optB88-vdW gives a two-dimensional (2D) nanosheet of InGaSSe [P3m1, no. 156] (1L) (remark: doubtful) an ionization potential of 5.99 eV.
PBEsol gives the Mg3STe2(11-20) surface [P-3m1, no. 164] (8.0-Å-thick slab) an ionization potential of 4.93 eV.
PBE predicts that the Pb3Sn2S2Se3(11-20) surface [R-3m, no. 166] (4.3-Å-thick slab) has an ionization potential of 4.74 eV.
r2SCAN+D3(BJ) predicts that a two-dimensional (2D) nanosheet of Mo2SSe3 [P2/m, no. 10] (2 layers thick) has an ionization potential of 5.09 eV.